First-principles data

We ran DFT-HSE06 on MnCdGe2As4 in I-4, no. 82 and found that its maximum local spin moment is 4.409 Bohr magnetons.
We ran DFT-PBEsol on NbNi2 in Fd-3m, no. 227 and found that its Poisson's ratio ν_H in the Hill approximation is 0.315, its longitudinal wave speed c_L in a polycrystal is 6.248 km s⁻¹, its speed of sound (shear waves, polycrystal) is 3.246 km s⁻¹ and its elastic-constant Debye temperature T_D is 465.9 K.
In the lab, N (α, Pa-3) at ambient pressure shows a = 5.661 Å (below -237.6 °C). In the lab, N2 (face-centred cubic, Pa-3) at ambient pressure shows a density of 1.026 g/cm³ (single crystal). We ran HSE06+D3 on α-nitrogen (N) (pressurized to 0.5 GPa) (remark: doubtful: the pseudopotential, basis or grid may have caused an error) and found that its lattice parameter a is 5.392 Å, its density is 1.187 g/cm3 and its relative volume variation is -8.099 %.
We ran SevenNet-0 (machine-learned potential) on CoNiAlSi2 in P2_1/m, no. 11 and found that its relative energy vs. P2/c ordering is -0.43 meV/atom.
When C2ZnN2 in I-42d, no. 122 (pressurized to 4 GPa) is calculated with HSE06+BSE (remark: doubtful: the result may have an error that comes from the set-up or the analysis), the optical gap (lowest bright exciton) is 5.404 eV.
When Cu6InSn in P-6m2, no. 187 (biaxially strained by -0.75% in the (0001) plane) is calculated with DFT-PBEsol, the volume per atom is 13.7 Å³/atom.
When Al2In2SbTe3 in Imm2, no. 44 is calculated with DFT (LDA) (remark: doubtful: it includes the strain energy of another functional's geometry), the formation energy is -0.23 eV per atom.
When AuCo2Sn2 in Pmma, no. 51 (lattice fixed to that of CuCo2Sn2) is calculated with DFT-PBEsol, the DOS near E_F (about ±0.2 eV) is 0.635 states/eV per atom, the spin polarization near E_F is -12.24 % and the maximum local spin moment is 0.236 Bohr magnetons.
When BaZn2Si in Cmcm, no. 63 is calculated with DFT-r2SCAN, the volume per atom is 22.9 Å³/atom.
We ran HISS on NbCo2 in P6_3/mmc, no. 194 (-1.5% strain along [0001], no Poisson relaxation) and found that its magnetic moment per atom is 1.52 Bohr magnetons per atom.
When Ni2C in P4_2/mnm, no. 136 (lattice fixed to that of Ni2N) is calculated with DFT-r2SCAN, the DOS near E_F (about ±0.2 eV) is 0.316 states/eV per atom.
We ran HISS on Ca4Ni4Cd in C2/m, no. 12 (lattice fixed to that of Ca4Ni4Ga) and found that its calculated energy band gap is 0.00 eV.
We ran DFT-PBEsol on ZrTiO4 in I4_1md, no. 109 (pressurized to 9 GPa) and found that its relative volume variation is -3.838 %.
We ran DFT-r2SCAN on BaSrTl4Se4 in P2/m, no. 10 (lattice fixed to that of BaSrTl4S4) and found that its directionally averaged hole effective mass (harmonic mean) is 0.288 m0.
When C7H6FN3O4S2 in P1 (+1.2% biaxial strain in the (001) plane) is calculated with rVV10 (remark: doubtful), the effective mass of electrons is 6.22 m0.
We ran evGW0@r2SCAN on In3AsS3 in Cm, no. 8 and found that its onset energy of strong light absorption (abs. coeff. 10/μm) is 3.176 eV, its reflectance (589 nm) is 20.64 %, its n(589 nm) is 2.662, its extinction coefficient at 589 nm is 0.074, its n(193 nm) is 2.496 and its extinction coefficient at 193 nm is 1.894.
When Ni3AgCu2Sn2 in R3m is calculated with MACE-MPA-0 (machine-learned potential), the volume per atom is 14.4 Å³/atom.
When W9Nb2 in C2/m, no. 12 is calculated with DFT-PBEsol, the DOS near E_F (about ±0.4 eV) is 0.417 states/eV per atom.
We ran DFT-HSE06 on WRuCu in I4mm and found that its calculated energy band gap is 0.00 eV.
When AgPbSeBr in P4/nmm, no. 129 is calculated with DFT-HSE06 (remark: doubtful: it includes the strain energy of another functional's geometry), the formation energy is -0.23 eV per atom.
Experiment gives WSi2 (hexagonal, P6222) a band gap of 0.4 eV (film, from temperature dependence of resistivity, resistivity versus temperature). We ran M06-2X on hexagonal WSi2 in P6222 (+2% uniaxial strain along [0001]) and found that its calculated energy band gap is 2.65 eV.
We ran DFT-PBEsol on Cd3Hg5Se4Te4 in R3m and found that its volume per atom is 31.6 Å³/atom.
When Au2Ni2TeO6 in C2/m, no. 12 (lattice fixed to that of Ag2Ni2TeO6) is calculated with DFT-r2SCAN, the DOS near E_F (about ±0.4 eV) is 0.218 states/eV per atom, the spin polarization near E_F is 37.38 % and the maximum local spin moment is 1.593 Bohr magnetons.
When Fe2Pt2PdMn2Ni in C2/m is calculated with DFT-r2SCAN, the volume per atom is 13.9 Å³/atom.